First-principles data

When a top Ti atom (originally bonded to 5 O) carrying 3 tfac (the surface has 3 H on its O atoms; tfac = trifluoroacetylacetonate) on clean (110) facet of rutile-structured TiO₂ (1.15 nm² cell) is calculated with r²SCAN+rVV10 (remark: a state may be metastable; crowded by its periodic images; sensitive to the slab's thickness), the Ti Bader charge is 2.36 e, the total ligand charge from Bader analysis is -1.89 e, the outward displacement of the Ti atom is 1.89 angstrom, the d_min(Ti–surface) is 1.89 angstrom and the number of bonds still linking the Ti atom to the surface is 3.